Relaxed structures from a DFT study of Be on In's site next to P on In's site in InP (F-43m)

They can include metastable forms, forms that only their symmetry keeps from distorting, and reference structures, such as a clean host or a free molecule. Many lattices were held, and may come from another functional. Learned potentials proposed many of the starting structures, and made any amorphous part.

A supercell with the defect (1 Be, 106 In and 109 P atoms, charge +1), relaxed in r2SCAN:
216
Lattice="0 0 17.7201 0 17.7203 0 -17.7203 0 0" pbc="T T T"
In -5.895 -0.001 0.005
Be -0.002 0.113 0.007
In -14.917 2.85 -0.001
In -11.842 5.877 0.001
In -0.015 5.908 0.015
In -14.771 8.862 0.007
In -8.858 8.856 0.002
In -2.953 8.868 -0.001
In -11.819 11.817 0.009
In -5.877 11.838 0.003
In -8.846 14.759 0.014
In -2.862 14.861 0.022
P -1.245 16.437 1.243
P -16.433 1.304 1.318
P -10.395 1.467 1.424
P -13.341 4.337 1.41
P -16.239 13.362 1.419
P -4.414 1.47 1.475
P -7.388 4.416 1.469
P -1.478 4.418 1.478
P -16.244 7.382 1.477
P -10.354 7.366 1.467
P -4.427 7.38 1.472
P -13.299 10.344 1.479
P -7.372 10.347 1.469
P -1.469 10.35 1.469
P -10.341 13.294 1.479
P -4.379 13.34 1.452
P -7.382 16.248 1.478
P -13.318 16.25 1.494
In -2.845 17.697 2.844
In -14.861 0.034 2.896
In -8.89 0 2.924
In -17.709 2.89 2.892
In -11.837 2.944 2.944
In -5.898 2.942 2.947
In -14.773 5.868 2.921
In -8.861 5.898 2.948
In -2.946 11.834 2.946
In -14.778 11.859 2.917
In -5.885 14.774 2.948
In -0.024 14.863 2.861
In -2.951 5.899 2.951
In -11.823 8.857 2.953
In -5.902 8.859 2.951
In 0.001 8.868 2.953
In -8.855 11.816 2.956
In -11.818 14.768 2.955
P -13.333 1.463 4.391
P -7.395 1.466 4.412
P -1.476 1.47 4.414
P -16.256 4.393 4.391
P -10.351 4.418 4.419
P -4.432 4.425 4.43
P -13.305 7.363 4.412
P -7.385 7.38 4.424
P -1.472 7.38 4.427
P -10.342 10.337 4.427
P -4.423 10.346 4.423
P -16.235 10.359 4.411
P -13.294 13.292 4.427
P -7.375 13.301 4.426
P -1.452 13.341 4.379
P -16.254 16.247 4.417
P -10.345 16.248 4.424
P -4.374 16.269 4.374
In -11.839 0.005 5.88
In -0.006 -0.001 5.894
In -8.859 2.946 5.899
In -2.948 2.942 5.897
In -14.773 2.95 5.891
In -17.716 5.884 5.888
In -11.817 5.908 5.903
In -5.906 5.905 5.905
In -14.772 8.862 5.901
In -8.86 8.86 5.901
In -2.951 8.86 5.902
In -11.82 11.814 5.909
In -5.905 11.815 5.905
In -0.002 11.839 5.877
In -14.777 14.775 5.887
In -8.861 14.774 5.904
In -2.948 14.774 5.884
In -5.882 17.716 5.881
P -16.249 1.478 7.376
P -10.348 1.466 7.374
P -4.412 1.466 7.394
P -13.299 4.423 7.378
P -7.382 4.421 7.382
P -1.469 4.417 7.387
P -16.243 7.362 7.387
P -10.34 7.384 7.383
P -4.425 7.38 7.385
P -13.303 10.35 7.397
P -7.385 10.338 7.385
P -1.469 10.348 7.372
P -16.242 13.298 7.378
P -10.344 13.3 7.389
P -4.426 13.301 7.375
P -13.294 16.241 7.372
P -1.478 16.248 7.383
P -7.385 16.256 7.385
In -14.772 -0.001 8.83
In -11.807 2.96 8.847
In -0.014 14.759 8.847
In -8.883 -0.001 8.882
In -2.925 0.001 8.889
In -17.714 2.944 8.869
In -5.899 2.946 8.859
In -14.773 5.877 8.881
In -8.855 5.907 8.855
In -2.949 5.898 8.861
In -11.821 8.862 8.86
In -5.901 8.86 8.86
In -0.002 8.856 8.858
In -14.773 11.845 8.882
In -8.861 11.819 8.861
In -2.955 11.817 8.855
In -11.826 14.775 8.863
In -5.904 14.775 8.86
P -13.299 1.469 10.323
P -7.374 1.466 10.348
P -10.336 4.427 10.335
P -13.299 7.378 10.337
P -7.383 7.384 10.339
P -16.245 10.344 10.342
P -10.343 10.343 10.343
P -4.427 10.338 10.342
P -7.389 13.3 10.344
P -1.478 13.294 10.341
P -16.243 16.249 10.322
P -4.424 16.249 10.345
P -1.424 1.467 10.394
P -16.235 4.374 10.394
P -4.419 4.418 10.35
P -1.468 7.367 10.353
P -13.304 13.345 10.392
P -10.393 16.252 10.393
In -5.881 0.005 11.839
In -2.944 2.944 11.836
In -8.848 2.959 11.807
In -11.806 5.914 11.805
In -5.904 5.907 11.817
In -0.001 5.878 11.842
In -14.772 8.857 11.815
In -8.86 8.862 11.821
In -2.954 8.857 11.823
In -11.82 11.819 11.819
In -5.909 11.814 11.82
In -0.009 11.818 11.819
In -8.863 14.776 11.825
In -2.955 14.768 11.818
In -11.862 0.048 11.861
In -14.722 2.906 11.86
In -14.833 14.799 11.859
In -17.694 17.659 11.86
P -10.324 1.468 13.298
P -4.391 1.462 13.333
P -1.41 4.338 13.34
P -13.298 4.444 13.296
P -7.378 4.423 13.299
P -16.252 7.386 13.292
P -10.337 7.377 13.298
P -4.413 7.363 13.305
P -13.291 10.334 13.291
P -7.396 10.349 13.303
P -1.479 10.345 13.298
P -16.254 13.298 13.326
P -10.392 13.344 13.303
P -4.426 13.292 13.294
P -7.372 16.241 13.294
P -1.494 16.251 13.318
P -16.074 1.293 13.494
P -13.502 16.423 13.503
In -11.862 2.906 14.72
In -5.891 2.95 14.773
In -14.776 5.927 14.775
In -8.881 5.877 14.773
In -2.922 5.868 14.773
In -11.815 8.857 14.771
In -5.901 8.861 14.774
In -0.007 8.863 14.771
In -14.771 11.796 14.772
In -8.882 11.845 14.773
In -2.917 11.859 14.778
In -11.858 14.798 14.832
In -5.887 14.774 14.777
In -17.654 14.87 14.778
P -14.821 17.708 14.82
In -8.832 17.718 14.772
In -2.895 0.034 14.861
In 0 2.85 14.915
P -13.493 1.292 16.074
P -7.376 1.477 16.249
P -16.246 4.442 16.244
P -10.395 4.372 16.234
P -7.387 7.36 16.244
P -1.478 7.382 16.243
P -16.248 10.334 16.248
P -10.342 10.343 16.245
P -4.411 10.358 16.234
P -7.377 13.297 16.242
P -1.419 13.361 16.238
P -10.322 16.247 16.243
P -16.2 16.581 16.2
P -4.39 4.392 16.256
P -13.292 7.385 16.251
P -13.325 13.298 16.255
P -4.418 16.247 16.253
P -1.315 1.301 16.434
In -8.87 2.943 17.713
In -2.891 2.889 17.708
In -5.888 5.883 17.716
In -17.714 11.834 17.714
In -14.779 14.869 17.654
In -11.86 17.657 17.693
